RPBE//rev-vdW-DF2 run on reaction Sc(MeCp)3* → Sc(cyclo[C(CH2)CHCHCHCH])(MeCp)2* + H* on Al/Sc-terminated Al3Sc(111) (remark: this method puts whole depositions too far uphill; a bond is so stretched that an adsorbate may be little more than its pieces) finished: energy change of the surface reaction, each species adsorbed on its own = 0.68 eV
PBE0-D3(BJ)//ωB97X-D3(BJ) run on electron-induced heterolytic cleavage WF4(NH2) → WF3(NH2)⁺ + F⁻ in the gas phase (remark: not checked against measurements) finished: thermochemical threshold E_th(0 K) = 9.69 eV
rev-vdW-DF2 run on c-CH2CHCHCHCHCH adsorbed on TiSi(210) with Si termination (cell axes b < c < a) finished: closest C(ads)–Ti(surf) contact = 2.30 Å, closest C(ads)–Si(surf) contact = 1.91 Å, longest C-C bond length in the adsorbate = 1.53 Å
RPBE//rev-vdW-DF2 run on SiI4* → SiI3* + I* on the Si-terminated C54-TiSi2(111) surface (remark: the saddle is mainly another motion than the bond's breaking) finished: saddle-point energy with respect to the gaseous reactant = 0.58 eV
rev-vdW-DF2 on r2SCAN+rVV10 geometries run on one N atom on free-standing pristine hexagonal bilayer SiO2, at its deepest site (remark: a lower state that displaces an atom of the sheet isn't counted) finished: net magnetic moment = 3 μ_B
DLPNO-CCSD(T)/CBS//B3LYP-D4 plus ωB97M-V/SMD solvation run on Si–N scission reaction between F⁻ and a water-solvated silicon nitride cluster (Si(NHSiH3)F2-NHSiH3), 3 added explicit waters, c(etchant) = 1 mol/L, along the associative path (remark: this method missed its lab check; ωB97M-V's Si-N barriers are far below those from measured etch rates) finished: Gibbs energy of activation at 25 °C taken as the largest increase from the reactants or any preceding minimum on or off the reaction path = 69.9 kJ/mol, log₁₀(k_TST/s⁻¹) per bond (25 °C, [etchant] = 1 M) = 0.6
r2SCAN+rVV10 run on one Ru atom on free-standing monolayer 1H-MoS2 with a 21.8° tilt boundary of pentagons and heptagons, with Mo-Mo bonds, where it lands (remark: this method missed its lab check) finished: absolute out-of-plane displacement from the sheet mid-plane = 1.20 Å
binary-encounter-Bethe (BEB) theory on Hartree-Fock orbitals with an ωB97M-V threshold run on gaseous CH2OH, name: hydroxymethyl radical (remark: not checked against measurements) finished: total electron-impact ionization cross section at 70 eV = 4.44 Å², total electron-impact ionization cross section at 100 eV = 4.45 Å², total electron-impact ionization cross section at 200 eV = 3.70 Å², total electron-impact ionization cross section at 500 eV = 2.25 Å², total electron-impact ionization cross section at 1000 eV = 1.38 Å²
optB88-vdW//rev-vdW-DF2 run on Al(C2H5)3F* → Al(C2H5)2F* + C2H5* on Al-terminated Al3Ta(110) (remark: this method puts whole depositions too far uphill) finished: energy change of the surface reaction, each species adsorbed on its own = -0.31 eV
r2SCAN with HSE06 band edges run on monoclinic O2Zr, As_{Zr} defect (remark: such peaks were too low in GaN; this method missed its lab check on levels) finished: PL band maximum ħω_max for radiative capture of a VBM hole in charge state 0 = 1.00 eV
rev-vdW-DF2 on r2SCAN+rVV10 geometries run on single Ru atom on freestanding graphene containing a C monovacancy at 6% biaxial tension (remark: not checked against measurements; assumes that the spin changes freely; leaving the opening costs more) finished: out-of-plane migration barrier through the layer from the landing site = 1.64 eV
HSE06 (relaxed in HSE06) run on F on O's site in amorphous In2O3, at an O site originally bonded to In at 2.07 Å, In at 2.08 Å, In at 2.14 Å (remark: a learned potential made the glass; not checked against measurements; one site in one model) finished: reaction energy E_r for occupying the vacant O site from ½F2 (charge state going from 0 to +1, electron chemical potential at the CBM, negative if downhill) = -5.04 eV, reaction energy E_r for occupying the vacant O site from ½F2 (charge state going from +2 to +1, electron chemical potential at the CBM, negative if downhill) = -4.02 eV